DFT results

Task: estimate the r²SCAN+rVV10 result for a surface Ga atom (bonded to 3 N, and to Cl of the adsorbate; 0.1 Å below the adsorbate-free surface's top heavy atom) beside intact adsorbed SiMe3Cl on pristine GaN(10-10) (θ = 1.01 nm⁻²) (remark: at best metastable, as a reacted form is lower).
Answer: Ga-N bond length (min) 1.84 Å, Ga-N bond length (max) 1.92 Å and distance from surface Ga to the bonded Cl atom of the adsorbate 2.52 Å